DFT results

At the HSE06 hybrid DFT level, Cl6 Fr1 Ru1 [R-3, no. 148] (remark: not the ground state; doubtful) shows an effective mass of electrons of 2.22 m₀.
At the GFN1-xTB (tight binding) level, Ga3AlP3N [Amm2] shows a lowest optical phonon frequency at Γ (imaginary shown as negative) of 67.98 1/cm.
At the HISS level, Al6 Ta1 Ti1 [C2/m, no. 12] shows a calculated VBM–CBM gap of 0.00 eV.
According to GGA-PBEsol, In2S3 [C2/m] (+3% biaxial strain in the (001) plane) has an elastic strain energy of 12.49 meV atom⁻¹ and a mean in-plane stress (negative in compression) of 2.748 GPa.
According to MACE-MPA-0 (machine-learned potential), Hf3TaCN3 [P4/mmm] has an elastic stiffness coefficient c44 of 129.5 GPa, an isotropic Poisson ratio (VRH) of 0.288, a speed of sound (longitudinal, polycrystalline) of 6.082 km s⁻¹, a polycrystalline transverse sound velocity of 3.318 km s⁻¹ and a θD^el of 487.3 K.
At the HSE06 hybrid DFT level, Ir1 Ti5 [P4/mmm, no. 123] shows a heat of formation of -0.36 eV atom⁻¹.
According to r2SCAN meta-GGA, Ag2 Ba2 F2 Se1 Te1 [P4mm, no. 99] has a directional harmonic mean hole mass ⟨1/mh*⟩⁻¹ of 0.609 m₀.
According to GGA-PBEsol, ordered Sr0.5Ca0.5HfN2 [P4mm, no. 99] has a lowest optical phonon frequency at Γ (imaginary shown as negative) of -74.55 1/cm, an average ε∞ of 6.825 and a directionally averaged long-wavelength refractive index of 2.613.